First-principles data

V_O defect in the interface region of a-SiO2 on a-InGaZnO4, interface model 2, a-SiO2 side of interface 2, d = 5.7 Å by HISS (remark: one site in one model; one charge is only metastable; includes a wider rearrangement of the stack; the same calculation in HSE06 missed its lab check) -> E(+2/+1) − EV, with EV of amorphous InGaZnO4 5.07 eV, E(+2/0) − EV, with EV of amorphous InGaZnO4 3.93 eV